Simulation summary

[PET-OMat-S (machine-learned potential)] ordered Ta₀.₅Nb₀.₅N (P-62m, #189), neutral tantalum vacancy (V_Ta) (site 1 of 2), 36-atom cell, chemical potentials of the pure elements: formation energy = 2.52 eV
[DFT (PBEsol)] Ti-Ta-W compound TiTaW (P3m1, #156), tantalum-site molybdenum (Mo_Ta), 1/9 substitution: density of states within about 0.4 eV of the Fermi level = 1.134 states/eV per atom
[MS-PBEl] tin ditelluride (P-3m1, #164): density of states within about 0.2 eV of the Fermi level = 0.517 states/eV per atom, mean Fermi velocity = 9.549 10⁵ m/s
[DFT (PBEsol)] AcZn2VN4 (I-42m), (100) surface, 5.3 Å film: ionization energy = 4.83 eV
[r²SCAN+rVV10] Zr-Cu-Ga compound ZrCuGa (F-43m, #216), (110) face, 6.3 Å thick: work function = 4.15 eV
[DFT (PBEsol)] Sr-La-Cu-Ag compound SrLa₂CuAg₅ (Amm2, #38): density of states within about 0.4 eV of the Fermi level = 0.642 states/eV per atom, energy of mixing from SrLa2Cu6 and SrLa2Ag6 in the P6/mmm structure = 9.683 meV/atom
[hybrid DFT (HSE06)] Ba-Sr-Ca compound Ba₅Sr₂Ca₅ (C2/m, #12), strontium-site scandium (Sc_Sr), 1/6 substitution: substitution energy = 1.25 eV
[hybrid DFT (HSE06)] Pb₃Mg₃P₂TeO₁₄ (P321, #150), oxygen-site fluorine (F_O) (site 3 of 3), 1/28 substitution: lattice constant a = 8.477 Å, lattice constant c = 5.296 Å, mean distance from the doped site to its nearest neighbour = 1.616 Å, change in volume per atom = 2.116 %
[DFT (r2SCAN)] Y2AuSi2 (P4/mbm), (100) surface, 6.8 Å film: surface energy = 1.28 J/m²
[DFT (PBEsol)] Zr3Se4 (C2/m): bulk modulus = 81 GPa
[DFT (r2SCAN)] Sm2MnNiO6 (P21/c), neutral Ni-on-Mn antisite, 40-atom cell: computed gap between filled and empty levels = 0.155 eV
[r²SCAN+rVV10] ScSbSe2Te, neutral Te-on-Sb antisite (site 3 of 3) in a sheet, 30-atom cell (remark: doubtful): work function = 4.42 eV